Relaxed structures from a DFT study of these cases:
- a Si dangling bond (backed by three O) with added F near the interface of nitrided SiO2 on Si(110)
- a Si dangling bond (backed by three O) near the interface of nitrided SiO2 on Si(110)

They can include metastable forms and reference structures, such as a clean host or a free molecule. Learned potentials proposed many of the starting structures, and made any amorphous part.

A periodic cell (FH4N8O68Si155, net moment 1 μB), relaxed in r2SCAN:
236
Lattice="10.8886 0 0 0 11.5491 0 -0.726 -0.4287 31.4864" pbc="T T T"
Si 1.278 7.766 0.537
Si 2.528 5.65 0.702
Si 2.806 9.517 0.845
Si 7.745 1.768 0.879
Si 7.955 5.523 0.932
Si 6.64 7.488 0.926
Si 1.225 11.329 0.933
Si 6.502 11.357 0.923
Si 2.323 1.882 1.043
Si 7.905 9.458 1.039
Si 1.064 3.871 1.086
Si 6.508 3.702 1.184
Si 10.769 7.618 2.61
Si 9.305 1.77 2.699
Si 3.817 5.71 2.744
Si 9.344 5.716 2.811
Si 5.279 7.538 2.85
Si 3.755 1.778 2.935
Si 10.59 3.74 2.929
Si 3.924 9.473 2.885
Si 9.334 9.496 2.894
Si 5.182 11.427 2.867
Si 10.724 11.405 2.855
Si 5.089 3.731 2.99
Si 7.966 1.796 4.675
Si 2.475 5.666 4.686
Si 7.965 5.675 4.737
Si 1.121 7.589 4.651
Si 2.499 9.484 4.749
Si 6.598 11.438 4.746
Si 1.131 3.727 4.785
Si 6.6 3.739 4.778
Si 6.601 7.58 4.779
Si 7.96 9.499 4.796
Si 1.136 11.417 4.805
Si 2.473 1.789 4.866
Si 9.307 1.806 6.633
Si 3.859 5.656 6.617
Si 10.669 7.58 6.617
Si 3.885 1.807 6.733
Si 5.245 3.734 6.697
Si 10.669 3.728 6.696
Si 9.311 5.658 6.671
Si 5.226 7.574 6.677
Si 3.868 9.504 6.669
Si 9.304 9.503 6.718
Si 5.241 11.422 6.684
Si 10.662 11.419 6.708
Si 1.152 -0.117 8.615
Si 2.521 1.8 8.647
Si 7.956 1.799 8.575
Si 1.155 3.728 8.598
Si 6.599 3.735 8.608
Si 2.513 5.652 8.555
Si 7.962 5.656 8.605
Si 1.147 7.581 8.554
Si 6.588 7.577 8.601
Si 2.512 9.502 8.591
Si 7.952 9.495 8.637
Si 6.592 11.426 8.618
Si -0.2 -0.125 10.537
Si 9.327 1.802 10.498
Si -0.198 3.724 10.513
Si 5.237 3.729 10.518
Si 3.869 5.657 10.484
Si 9.328 5.658 10.53
Si -0.196 7.579 10.506
Si 5.231 7.577 10.515
Si 3.869 9.505 10.517
Si 5.238 -0.129 10.555
Si 3.881 1.804 10.568
Si 9.323 9.505 10.553
Si 7.962 1.79 12.419
Si 1.163 3.722 12.427
Si 6.61 3.723 12.418
Si 2.521 5.655 12.411
Si 1.159 7.585 12.441
Si 6.601 7.589 12.426
Si 2.529 9.507 12.449
Si 1.162 -0.119 12.457
Si 6.603 -0.121 12.485
Si 2.533 1.79 12.5
Si 7.961 5.66 12.454
Si 7.972 9.501 12.486
Si -0.261 3.712 14.292
Si 5.236 3.703 14.314
Si 3.925 5.655 14.298
Si -0.201 -0.124 14.37
Si 3.886 1.776 14.444
Si 9.296 1.776 14.351
Si 9.316 5.664 14.388
Si -0.195 7.583 14.381
Si 5.266 7.6 14.35
Si 3.92 9.538 14.354
Si 9.338 9.514 14.414
Si 5.303 -0.124 14.464
Si 1.118 3.73 16.148
Si 2.507 5.613 16.145
Si 6.599 3.693 16.198
Si 1.289 7.608 16.21
Si 6.695 7.635 16.222
Si 1.086 -0.138 16.334
Si 2.428 1.803 16.321
Si 7.969 1.788 16.3
Si 7.927 5.639 16.302
Si 2.565 9.563 16.256
Si 8.094 9.513 16.419
Si 6.629 -0.165 16.462
Si 3.94 5.637 17.956
Si 5.243 7.561 18.007
Si 5.25 3.712 18.086
Si -0.147 3.776 18.086
Si 9.443 5.71 18.082
Si 0.03 7.502 18.145
Si 9.335 1.875 18.207
Si 3.808 9.388 18.246
Si -0.242 -0.068 18.327
Si 5.107 -0.096 18.332
Si 3.75 1.789 18.25
Si 9.499 9.375 18.38
O 0.964 3.992 19.293
O 6.36 4.029 19.29
H 8.46 1.939 19.411
O 3.221 5.816 19.417
O 2.756 8.918 19.432
O 5.992 7.444 19.456
O 0.753 0.237 19.593
O 9.083 5.936 19.695
O 8.639 8.997 19.731
O 5.672 0.427 19.83
N 0.673 7.102 19.752
N 3.19 1.398 19.901
Si 1.865 8.085 20.538
Si 1.683 1.047 20.64
Si 10.306 6.341 20.734
Si 4.663 1.284 20.837
Si 1.068 3.923 20.926
Si 6.04 4.041 20.898
Si 3.471 5.682 21.023
Si 5.949 7.132 21.045
O 4.985 2.85 21.082
O 0.908 2.347 21.25
N 5.218 5.547 21.307
Si 8.571 8.462 21.277
O 2.538 4.42 21.432
O 1.123 9.253 21.389
O 7.457 7.316 21.518
N -0.199 4.893 21.588
O 7.391 3.563 21.662
N 2.848 7.168 21.662
O 9.868 7.577 21.692
O 5.167 8.308 21.835
O 1.999 0.124 21.905
O 8.343 9.786 22.13
O 4.746 0.628 22.282
O 8.331 0.916 22.295
Si 1.74 10.224 22.533
Si 3.837 8.136 22.747
Si 7.868 2.427 22.764
O 3.138 9.562 22.991
Si 8.107 11.041 23.109
Si 10.038 4.532 23.17
O 9.231 3.115 23.338
O 8.986 5.672 23.625
Si 5.564 0.758 23.7
O 6.545 2.113 23.681
O 6.606 11.053 23.698
O 0.744 10.376 23.755
O 0.514 4.519 24.049
O 4.23 7.528 24.181
O 9.127 10.837 24.331
O 6.748 6.868 24.52
O 4.489 0.756 24.85
Si 8.153 6.166 24.939
Si -0.293 10.601 24.948
Si 5.323 7.045 25.285
Si 0.966 5.189 25.447
O 0.811 6.824 25.426
O 9.057 7.288 25.664
O 0.054 0.388 25.783
H 7.876 5.023 25.817
O 4.838 5.603 25.779
O 2.432 4.656 25.86
O -0.21 9.291 25.902
Si -0.366 7.704 26.171
O 4.835 10.355 26.232
Si 3.861 0.207 26.316
F 2.778 1.481 26.29
O -0.213 4.737 26.468
O 5.475 7.928 26.625
Si 3.86 4.713 26.67
O 2.566 10.751 26.836
O 4.752 3.382 26.922
Si -0.442 0.792 27.265
Si 5.481 9.401 27.311
O 8.947 0.171 27.4
O -0.484 2.375 27.507
O 4.736 0.813 27.607
O 7.036 9.804 27.594
Si -0.201 3.916 27.841
O -0.301 7.393 27.762
Si 4.849 2.307 28.132
O 3.528 5.364 28.131
Si 1.813 10.683 28.23
Si 8.144 10.68 28.336
O 0.548 0.134 28.363
O 1.232 4.145 28.534
O 1.354 9.177 28.611
O 9.566 4.539 28.84
O 4.729 9.322 28.803
Si 0.603 7.82 29.022
O 9.239 9.675 29
O 6.202 2.325 29.055
O 3.64 2.761 29.105
Si 2.284 5.205 29.154
O 1.684 6.68 29.35
O 7.459 0 29.525
O 2.835 11.068 29.463
O 8.621 2.384 29.861
Si 7.261 1.532 29.993
Si 3.96 10.041 30.031
Si 9.109 3.872 30.232
H 2.697 0.993 30.512
N -0.245 7.95 30.539
Si 9.583 9.312 30.528
Si 3.432 3.117 30.65
N 2.628 4.649 30.75
O 8.032 4.817 30.994
O 4.953 10.906 30.982
O 3.163 9.04 31.069
N 2.641 1.734 31.213
O -0.513 3.634 31.19
H 5.04 7.079 31.207
O 8.191 8.956 31.245
O -0.611 10.617 31.226
O 4.868 3.379 31.328

A periodic cell (FH4N8O68Si155, charge -1), relaxed in r2SCAN:
236
Lattice="10.8886 0 0 0 11.5491 0 -0.726 -0.4287 31.4864" pbc="T T T"
Si 1.325 7.783 0.589
Si 2.447 5.635 0.709
Si 7.77 1.775 0.813
Si 6.632 7.523 0.934
Si 2.812 9.56 0.887
Si 6.518 11.376 0.905
Si 2.356 1.91 1.016
Si 0.975 3.808 1.004
Si 7.964 5.582 0.956
Si 7.928 9.481 1.007
Si 1.254 11.365 0.994
Si 6.553 3.717 1.135
Si 10.771 7.636 2.626
Si 9.309 1.782 2.678
Si 3.766 5.691 2.747
Si 9.348 5.732 2.836
Si 5.245 7.534 2.839
Si 3.776 1.791 2.913
Si 5.103 3.749 2.936
Si 10.592 3.755 2.919
Si 3.948 9.494 2.902
Si 9.344 9.519 2.878
Si 5.205 11.444 2.857
Si 10.731 11.437 2.888
Si 7.964 1.809 4.652
Si 2.465 5.67 4.706
Si 7.96 5.684 4.749
Si 1.124 7.598 4.662
Si 6.608 11.445 4.741
Si 2.483 1.803 4.847
Si 1.128 3.727 4.781
Si 6.595 3.746 4.753
Si 6.587 7.574 4.765
Si 2.501 9.498 4.753
Si 7.952 9.501 4.775
Si 1.145 11.428 4.826
Si 9.3 1.808 6.62
Si 3.858 5.653 6.625
Si 10.664 7.585 6.621
Si 3.885 1.807 6.722
Si 5.243 3.737 6.679
Si 10.664 3.728 6.689
Si 9.311 5.655 6.677
Si 5.221 7.577 6.671
Si 3.868 9.504 6.67
Si 9.295 9.499 6.703
Si 5.24 11.426 6.673
Si 10.652 11.424 6.71
Si 2.514 1.797 8.634
Si 7.948 1.797 8.562
Si 1.15 3.72 8.593
Si 6.594 3.728 8.597
Si 2.505 5.649 8.556
Si 7.956 5.652 8.604
Si 1.142 7.574 8.555
Si 6.584 7.569 8.591
Si 2.502 9.501 8.586
Si 7.944 9.494 8.626
Si 1.143 11.425 8.615
Si 6.587 11.42 8.61
Si -0.212 -0.133 10.533
Si 5.228 -0.137 10.544
Si 9.316 1.789 10.489
Si -0.208 3.713 10.506
Si 5.228 3.72 10.507
Si 3.861 5.642 10.481
Si 9.321 5.643 10.528
Si -0.208 7.571 10.502
Si 5.22 7.569 10.499
Si 3.861 9.492 10.508
Si 9.314 9.492 10.544
Si 3.873 1.79 10.558
Si 7.95 1.774 12.409
Si 1.152 3.701 12.422
Si 6.598 3.703 12.413
Si 2.506 5.639 12.402
Si 7.947 5.644 12.449
Si 1.146 7.566 12.436
Si 6.591 7.569 12.407
Si 2.514 9.492 12.435
Si 1.151 -0.138 12.452
Si 6.591 -0.14 12.476
Si 2.521 1.774 12.489
Si 7.958 9.486 12.476
Si 9.286 1.748 14.342
Si -0.276 3.69 14.283
Si 5.217 3.682 14.307
Si 3.908 5.63 14.289
Si 5.246 7.578 14.321
Si 3.904 9.512 14.337
Si -0.212 -0.149 14.366
Si 3.87 1.751 14.437
Si 9.304 5.634 14.383
Si -0.212 7.562 14.374
Si 9.325 9.489 14.406
Si 5.285 -0.146 14.453
Si 1.098 3.7 16.146
Si 2.486 5.586 16.136
Si 6.574 3.66 16.198
Si 1.269 7.577 16.208
Si 6.687 7.603 16.178
Si 2.56 9.527 16.247
Si 1.078 -0.177 16.331
Si 2.402 1.777 16.309
Si 7.947 1.764 16.284
Si 7.903 5.609 16.292
Si 8.074 9.487 16.41
Si 6.614 -0.195 16.451
Si 3.931 5.59 17.936
Si 5.254 7.497 17.965
Si 5.217 3.656 18.089
Si -0.177 3.754 18.079
Si 9.406 5.675 18.082
Si -0.011 7.466 18.132
Si 3.717 1.73 18.242
Si 9.315 1.844 18.189
Si 3.831 9.327 18.223
Si -0.269 -0.098 18.313
Si 5.085 -0.133 18.317
Si 9.474 9.345 18.379
O 6.321 3.941 19.312
O 0.92 3.975 19.301
H 8.445 1.906 19.397
O 3.21 5.795 19.399
O 6.077 7.308 19.375
O 2.749 8.847 19.379
O 0.701 0.221 19.598
O 9.058 5.894 19.705
N 0.645 7.046 19.734
O 8.612 8.988 19.741
O 5.647 0.401 19.823
N 3.148 1.34 19.906
Si 1.845 8.037 20.482
Si 1.632 1.024 20.646
Si 10.282 6.309 20.737
Si 4.625 1.239 20.823
Si 1.036 3.908 20.93
Si 5.99 3.981 20.914
Si 3.45 5.656 21.002
Si 5.955 7.082 20.969
O 4.919 2.804 21.118
O 0.878 2.334 21.257
N 5.197 5.516 21.295
Si 8.552 8.444 21.283
O 1.105 9.235 21.286
O 2.516 4.398 21.421
O 7.428 7.304 21.533
N -0.213 4.88 21.623
N 2.819 7.141 21.637
O 5.127 8.306 21.64
O 7.314 3.497 21.717
O 9.849 7.555 21.685
O 1.893 0.115 21.939
O 8.337 9.763 22.151
O 4.723 0.551 22.263
O 8.315 0.881 22.4
Si 1.686 10.168 22.473
Si 3.846 8.154 22.624
Si 7.826 2.393 22.837
O 3.136 9.571 22.873
Si 10.041 4.516 23.218
Si 8.123 10.984 23.179
O 9.176 3.135 23.353
Si 5.538 0.652 23.668
O 6.465 2.031 23.724
O 9.036 5.693 23.7
O 0.682 10.133 23.689
O 6.594 10.969 23.738
O 0.53 4.464 24.087
O 4.332 7.632 24.063
O 9.131 10.736 24.393
O 6.827 6.971 24.577
O 4.38 0.481 24.783
Si -0.247 10.51 24.948
Si 8.175 6.157 25.007
Si 5.367 7.212 25.234
Si 0.979 5.115 25.502
O 0.819 6.746 25.475
O 0.275 0.29 25.647
H 7.791 4.984 25.8
O 4.824 5.826 25.803
O 9.084 7.189 25.843
O 2.491 4.663 25.909
O -0.174 9.212 25.932
F 9.526 1.981 25.961
Si 4.024 0.013 26.297
Si -0.318 7.641 26.257
O -0.164 4.599 26.52
O 5.414 8.238 26.481
O 2.726 10.639 26.629
Si 3.904 4.9 26.712
O 5.34 10.816 26.835
Si -0.485 0.998 26.981
O 4.868 3.613 26.969
O 3.818 1.33 27.174
O 9.063 0.048 27.299
Si 5.714 9.421 27.535
O -0.167 7.342 27.844
O 7.293 9.549 27.814
O 0.634 0.127 28.04
O -0.184 2.338 27.962
Si 4.633 2.406 28.023
Si -0.097 3.924 27.981
Si 1.865 10.701 28.048
O 3.603 5.567 28.165
Si 8.377 10.633 28.347
O 1.472 9.199 28.523
O 1.316 4.393 28.588
O 5.878 1.775 28.842
O 9.672 4.619 28.943
O 4.848 9.231 28.924
O 9.494 9.697 29.047
O 3.589 2.992 29.083
Si 0.712 7.894 29.076
Si 2.4 5.365 29.239
O 2.972 11.088 29.241
O 7.67 0.003 29.495
O 1.852 6.845 29.512
O 8.124 2.709 29.597
Si 7.127 1.477 29.867
Si 3.969 10.067 30.021
Si 8.999 3.907 30.212
H 2.713 1.078 30.443
N -0.147 8.008 30.592
Si 9.658 9.333 30.593
Si 3.466 3.195 30.664
N 2.711 4.737 30.825
O 8.108 4.982 31.044
O 4.951 10.956 30.964
O 3.112 9.145 31.062
N 2.68 1.784 31.178
O 10.121 3.276 31.198
O 4.971 3.357 31.223
H 5.048 7.111 31.202
O 8.217 8.956 31.207
O -0.622 10.652 31.329

A periodic cell (FH4N8O68Si155, charge -1), relaxed in r2SCAN:
236
Lattice="10.8886 0 0 0 11.5491 0 -0.726 -0.4287 31.4864" pbc="T T T"
Si 1.344 7.789 0.524
Si 2.556 5.66 0.693
Si 7.778 1.774 0.825
Si 2.855 9.542 0.842
Si 6.554 11.364 0.918
Si 2.357 1.907 1.039
Si 7.973 5.589 0.972
Si 6.662 7.535 0.955
Si 7.971 9.481 1.016
Si 1.276 11.353 0.953
Si 6.557 3.72 1.132
Si 1.086 3.89 1.077
Si 10.805 7.632 2.602
Si 9.333 1.783 2.673
Si 3.851 5.725 2.735
Si 9.371 5.733 2.841
Si 3.794 1.802 2.926
Si 10.614 3.757 2.924
Si 5.296 7.57 2.867
Si 3.956 9.5 2.889
Si 9.378 9.51 2.885
Si 10.757 11.427 2.862
Si 5.217 11.45 2.855
Si 5.137 3.754 2.951
Si 1.149 7.6 4.649
Si 7.991 1.813 4.655
Si 2.5 5.679 4.679
Si 2.517 9.506 4.747
Si 6.628 11.451 4.739
Si 1.153 3.737 4.785
Si 6.624 3.751 4.765
Si 7.986 5.693 4.758
Si 6.624 7.593 4.79
Si 7.985 9.514 4.784
Si 1.161 11.436 4.814
Si 2.502 1.809 4.858
Si 9.321 1.817 6.626
Si 3.877 5.662 6.617
Si 10.686 7.593 6.615
Si 3.903 1.815 6.732
Si 5.263 3.746 6.686
Si 10.686 3.741 6.695
Si 9.331 5.666 6.686
Si 5.238 7.588 6.683
Si 3.883 9.514 6.67
Si 9.321 9.512 6.713
Si 5.259 11.434 6.676
Si 10.675 11.435 6.709
Si 1.159 -0.112 8.619
Si 2.53 1.809 8.643
Si 7.963 1.809 8.567
Si 1.165 3.732 8.601
Si 6.607 3.74 8.607
Si 2.521 5.661 8.554
Si 7.969 5.665 8.612
Si 1.157 7.586 8.556
Si 6.596 7.581 8.608
Si 2.518 9.513 8.59
Si 7.96 9.504 8.632
Si 6.602 11.43 8.617
Si -0.202 -0.12 10.537
Si 9.326 1.802 10.498
Si -0.198 3.728 10.513
Si 5.236 3.734 10.516
Si 3.869 5.657 10.488
Si 9.33 5.658 10.537
Si -0.196 7.585 10.506
Si 5.229 7.583 10.518
Si 3.869 9.506 10.518
Si 5.238 -0.124 10.553
Si 3.882 1.803 10.569
Si 9.324 9.505 10.554
Si 7.952 1.791 12.416
Si 1.157 3.717 12.432
Si 6.602 3.72 12.423
Si 2.512 5.655 12.414
Si 1.151 7.582 12.446
Si 6.592 7.586 12.434
Si 2.521 9.507 12.449
Si 1.154 -0.123 12.462
Si 6.595 -0.126 12.49
Si 2.525 1.789 12.498
Si 7.951 5.661 12.457
Si 7.962 9.502 12.486
Si -0.277 3.708 14.292
Si 5.218 3.7 14.318
Si 3.909 5.648 14.307
Si -0.221 -0.128 14.372
Si 3.873 1.767 14.447
Si 9.28 1.769 14.353
Si 9.303 5.653 14.39
Si -0.215 7.58 14.383
Si 5.25 7.595 14.359
Si 3.904 9.529 14.36
Si 9.32 9.506 14.419
Si 5.287 -0.13 14.472
Si 1.098 3.722 16.153
Si 6.569 3.68 16.213
Si 2.485 5.609 16.154
Si 1.263 7.597 16.219
Si 6.678 7.615 16.235
Si 1.063 -0.148 16.339
Si 2.401 1.798 16.316
Si 7.937 1.78 16.297
Si 7.905 5.624 16.302
Si 2.536 9.557 16.258
Si 8.067 9.502 16.424
Si 6.604 -0.179 16.481
Si 3.91 5.622 17.973
Si 5.214 7.543 18.012
Si 5.206 3.696 18.101
Si -0.176 3.76 18.086
Si 9.413 5.688 18.084
Si 9.306 1.86 18.2
Si -0.006 7.481 18.15
Si 3.789 9.362 18.238
Si -0.283 -0.086 18.324
Si 3.708 1.764 18.254
Si 5.064 -0.11 18.352
Si 9.468 9.355 18.387
O 0.933 3.955 19.303
O 6.311 4.006 19.319
H 8.435 1.932 19.407
O 3.188 5.809 19.44
O 2.751 8.854 19.425
O 5.919 7.444 19.489
O 0.687 0.218 19.612
O 9.036 5.926 19.696
O 8.594 8.997 19.741
N 0.641 7.054 19.757
O 5.603 0.401 19.877
N 3.118 1.384 19.91
Si 1.842 8.04 20.524
Si 1.617 1.023 20.658
Si 10.259 6.322 20.737
Si 4.579 1.279 20.842
Si 1.018 3.899 20.934
Si 5.975 4.026 20.919
Si 3.422 5.663 21.045
O 4.915 2.838 21.104
Si 5.886 7.127 21.073
O 0.854 2.327 21.278
N 5.165 5.534 21.34
Si 8.515 8.448 21.279
O 1.085 9.228 21.32
O 2.485 4.402 21.449
O 7.4 7.303 21.528
N -0.258 4.864 21.59
O 7.304 3.536 21.713
N 2.801 7.145 21.7
O 9.816 7.564 21.689
O 1.919 0.091 21.926
O 5.106 8.297 21.885
O 8.247 9.764 22.142
O 4.607 0.645 22.31
O 8.22 0.885 22.357
Si 1.617 10.177 22.515
Si 7.776 2.402 22.812
Si 3.773 8.127 22.798
O 3.006 9.524 23.047
Si 7.993 10.995 23.145
Si 9.986 4.489 23.172
O 9.144 3.092 23.368
O 8.97 5.656 23.636
O 0.496 10.258 23.624
Si 5.454 0.738 23.693
O 6.431 2.084 23.727
O 6.466 11.017 23.695
O 0.462 4.453 24.047
O 4.229 7.6 24.26
O 8.957 10.767 24.399
O 6.733 6.824 24.485
O 4.347 0.658 24.871
Si 8.135 6.137 24.948
Si -0.412 10.575 24.922
Si 5.345 7.021 25.301
Si 0.9 5.146 25.44
O 0.746 6.782 25.394
O 0.085 0.382 25.586
O 9.011 7.259 25.703
O 2.392 4.661 25.815
H 7.838 4.992 25.816
O 4.804 5.591 25.761
O -0.238 9.267 25.874
Si -0.395 7.689 26.166
Si 4.091 -0.101 26.287
O 5.063 10.179 26.277
O -0.257 4.692 26.471
Si 3.8 4.707 26.633
O 5.655 7.81 26.691
O 2.627 10.87 26.691
F 1.333 1.913 26.822
O 4.644 3.331 26.83
Si -0.089 1.014 27.115
O 9.228 0.149 27.253
Si 5.747 9.263 27.406
O 4.601 0.836 27.485
O 7.253 9.794 27.603
O 10.099 2.413 27.692
O -0.271 7.405 27.756
Si -0.267 3.916 27.881
Si 4.798 2.304 28.072
O 3.51 5.33 28.105
Si 1.9 10.68 28.146
Si 8.41 10.765 28.23
O 0.643 0.089 28.294
O 1.195 4.151 28.537
O 1.51 9.135 28.455
O 4.914 9.259 28.84
O 6.165 2.237 28.937
O 9.594 4.698 28.889
Si 0.672 7.852 28.982
O 9.405 9.717 28.99
O 3.63 2.748 29.079
Si 2.264 5.188 29.142
O 1.722 6.686 29.329
O 2.99 11.018 29.33
O 7.661 0.095 29.392
Si 7.279 1.563 29.923
O 8.47 2.621 29.904
Si 4.059 10.007 30.015
Si 9.111 4.033 30.268
H 2.749 0.985 30.511
N -0.136 8.019 30.518
Si 9.66 9.355 30.524
Si 3.462 3.117 30.633
N 2.646 4.64 30.733
O 3.205 9.057 31.046
O 5.028 10.902 30.954
O 8.115 5.041 31.055
N 2.701 1.721 31.213
O -0.519 3.655 31.198
H 5.069 7.107 31.229
O 8.253 8.971 31.212
O 4.919 3.395 31.264
O -0.578 10.658 31.261

A periodic cell (FH4N8O68Si155, charge -1), relaxed in r2SCAN:
236
Lattice="10.8886 0 0 0 11.5491 0 -0.726 -0.4287 31.4864" pbc="T T T"
Si 1.255 7.727 0.579
Si 2.404 5.582 0.687
Si 7.721 1.768 0.84
Si 2.8 9.473 0.865
Si 1.251 11.3 0.933
Si 2.345 1.858 1.029
Si 0.949 3.749 0.986
Si 7.97 5.567 0.971
Si 6.629 7.498 0.96
Si 6.511 11.343 0.965
Si 6.528 3.723 1.137
Si 7.912 9.457 1.079
Si 9.297 1.75 2.678
Si 3.735 5.667 2.735
Si 10.766 7.599 2.652
Si 5.223 7.503 2.848
Si 3.747 1.768 2.94
Si 5.076 3.731 2.935
Si 10.584 3.717 2.917
Si 9.345 5.697 2.854
Si 3.911 9.455 2.904
Si 9.353 9.486 2.913
Si 5.164 11.416 2.882
Si 10.737 11.403 2.855
Si 7.953 1.785 4.655
Si 6.583 3.726 4.749
Si 2.459 5.65 4.713
Si 1.121 7.577 4.684
Si 1.12 3.708 4.787
Si 7.952 5.662 4.761
Si 6.578 7.553 4.771
Si 2.492 9.48 4.77
Si 7.944 9.482 4.795
Si 1.137 11.412 4.814
Si 6.592 11.423 4.754
Si 2.473 1.787 4.877
Si 9.296 1.799 6.626
Si 3.862 5.643 6.63
Si 10.661 7.576 6.638
Si 3.887 1.798 6.744
Si 5.247 3.727 6.687
Si 10.66 3.721 6.698
Si 9.307 5.647 6.69
Si 5.223 7.569 6.686
Si 3.87 9.496 6.684
Si 9.293 9.492 6.721
Si 5.242 11.417 6.697
Si 10.651 11.416 6.709
Si 7.958 1.8 8.577
Si 1.157 3.722 8.601
Si 6.603 3.73 8.605
Si 2.514 5.651 8.566
Si 7.963 5.656 8.622
Si 1.151 7.577 8.567
Si 6.592 7.572 8.608
Si 2.512 9.504 8.602
Si 7.952 9.497 8.648
Si 1.151 11.428 8.617
Si 6.596 11.423 8.632
Si 2.522 1.8 8.656
Si -0.192 -0.119 10.543
Si 9.335 1.802 10.502
Si -0.19 3.728 10.521
Si 5.244 3.734 10.518
Si 3.877 5.657 10.492
Si 9.338 5.657 10.543
Si -0.189 7.585 10.519
Si 5.237 7.583 10.522
Si 3.878 9.507 10.525
Si 5.245 -0.122 10.571
Si 3.888 1.804 10.579
Si 9.333 9.507 10.561
Si 7.975 1.8 12.425
Si 1.178 3.726 12.437
Si 6.624 3.728 12.418
Si 2.533 5.665 12.421
Si 6.617 7.596 12.432
Si 1.178 -0.112 12.464
Si 6.617 -0.114 12.504
Si 2.548 1.799 12.517
Si 7.974 5.669 12.467
Si 1.172 7.593 12.451
Si 2.543 9.518 12.46
Si 7.984 9.514 12.497
Si -0.239 3.723 14.304
Si 5.253 3.717 14.315
Si 3.946 5.666 14.304
Si -0.179 -0.107 14.38
Si 9.316 1.785 14.358
Si 9.34 5.671 14.398
Si -0.181 7.602 14.388
Si 5.285 7.615 14.356
Si 9.357 9.531 14.425
Si 3.942 9.551 14.363
Si 5.324 -0.109 14.494
Si 3.908 1.787 14.465
Si 1.152 3.74 16.158
Si 6.621 3.703 16.198
Si 2.529 5.636 16.152
Si 1.315 7.627 16.209
Si 6.729 7.649 16.221
Si 1.121 -0.117 16.344
Si 7.988 1.804 16.308
Si 7.95 5.653 16.311
Si 2.592 9.585 16.267
Si 2.468 1.824 16.358
Si 8.114 9.539 16.433
Si 6.646 -0.148 16.509
Si 3.978 5.66 17.951
Si 5.282 7.583 18.005
Si 5.271 3.734 18.086
Si -0.118 3.803 18.091
Si 9.473 5.732 18.088
Si 0.053 7.533 18.138
Si 9.367 1.9 18.208
Si -0.206 -0.035 18.335
Si 3.788 1.805 18.311
Si 3.855 9.405 18.25
Si 5.129 -0.078 18.412
Si 9.537 9.409 18.384
O 1.007 4.005 19.294
O 6.406 4.074 19.265
H 8.491 1.964 19.412
O 3.266 5.845 19.419
O 2.805 8.929 19.435
O 6.05 7.468 19.451
O 0.791 0.281 19.601
O 9.118 5.968 19.706
N 0.714 7.126 19.739
O 8.68 9.048 19.746
O 5.66 0.391 19.95
N 3.217 1.449 19.978
Si 1.907 8.102 20.53
Si 1.699 1.077 20.679
Si 10.355 6.378 20.723
Si 4.681 1.323 20.926
Si 1.122 3.951 20.923
Si 6.119 4.082 20.875
Si 3.527 5.7 21.018
Si 5.999 7.173 21.039
O 5.085 2.881 21.085
O 0.926 2.386 21.278
N 5.279 5.58 21.303
Si 8.632 8.51 21.288
O 2.602 4.428 21.426
O 1.166 9.272 21.373
O 7.495 7.39 21.539
O 7.5 3.629 21.605
N -0.124 4.947 21.588
N 2.883 7.177 21.663
O 9.917 7.604 21.692
O 5.192 8.339 21.823
O 1.967 0.146 21.951
O 8.441 0.974 22.246
O 8.466 9.831 22.164
O 4.717 0.782 22.43
Si 1.741 10.23 22.556
Si 7.986 2.492 22.703
Si 3.864 8.156 22.735
O 3.148 9.567 22.991
Si 8.191 11.118 23.088
Si 10.114 4.594 23.16
O 9.338 3.167 23.305
O 6.689 2.217 23.646
O 9.046 5.717 23.627
O 6.672 11.14 23.613
O 0.664 10.273 23.722
Si 5.69 0.891 23.762
O 0.57 4.587 24.068
O 4.275 7.571 24.18
O 9.15 10.965 24.37
O 6.782 6.871 24.507
F 2.753 0.073 24.783
Si 8.187 6.172 24.935
Si -0.274 10.63 24.963
O 4.9 0.938 25.117
Si 5.365 7.07 25.273
Si 0.971 5.234 25.488
O 0.806 6.864 25.48
O 9.054 7.29 25.709
O 0.137 0.41 25.801
H 7.903 5.009 25.783
O 4.859 5.645 25.788
O 2.442 4.71 25.899
O -0.258 9.329 25.944
Si 3.761 -0.023 26.044
Si -0.377 7.741 26.216
O 4.916 10.388 26.33
O -0.199 4.72 26.492
O 5.541 7.946 26.618
Si 3.872 4.787 26.696
O 2.538 10.525 26.848
O 4.713 3.423 26.919
Si -0.373 0.784 27.29
O 3.708 1.065 27.283
O 9.032 0.124 27.401
Si 5.536 9.375 27.376
O -0.461 2.366 27.579
O 7.072 9.821 27.66
O -0.3 7.405 27.799
Si -0.17 3.918 27.882
Si 4.526 2.222 27.989
O 3.552 5.441 28.157
Si 1.857 10.628 28.265
O 0.641 0.151 28.376
Si 8.232 10.662 28.368
O 1.277 4.157 28.533
O 5.83 1.689 28.818
O 1.322 9.179 28.759
O 4.769 9.259 28.842
O 9.64 4.557 28.912
O 9.289 9.621 29.019
O 3.559 2.873 29.097
Si 0.579 7.802 29.087
Si 2.316 5.213 29.184
O 1.667 6.664 29.394
O 2.905 11.026 29.479
O 7.648 0.01 29.583
O 8.05 2.705 29.604
Si 7.044 1.476 29.896
Si 3.988 9.977 30.075
Si 8.969 3.875 30.21
H 2.829 0.985 30.561
N -0.286 7.897 30.593
Si 9.576 9.281 30.567
Si 3.467 3.142 30.667
N 2.638 4.654 30.788
O 5.003 10.839 30.997
O 8.126 4.97 31.059
O 3.182 8.986 31.105
O 10.108 3.216 31.16
O 4.972 3.392 31.206
H 5.08 7.086 31.205
O 8.156 8.965 31.247
O -0.608 10.586 31.246
N 2.747 1.728 31.259
